First-principles data

Al₃Ti (I4/mmm, #139), Cl on Al's site near Al on Ti's site, tetragonal D0_22-ordered, space group I4/mmm (No. 139) | DFT (PBEsol) (remark: not checked against measurements) | formation energy relative to that of off-center Cl on Ti's site: -0.15 eV